DFT results

According to PBEsol, the (110) surface of Ir4Pt (I4/m) (4.3 Å film) has a calculated bandgap of 0.0 eV.
According to LAK, Bi substituting for Pt (next to 1 S, 3 Se and 2 Te) in Pt5S5Se3Te2 (Cm) (20% Bi) has a density of states within about 0.4 eV of the Fermi energy of 0.225 states/eV per atom.
At the r2SCAN level, a (001) slab of Li4RhH4 (I4/m) (4.0 Å film) shows a work function Φ of 3.0 eV.
At the r2SCAN+D3(BJ) level, NbW2MoSe8 (P-6m2) shows an a of 3.338 Å and a c-axis length of 25.94 Å.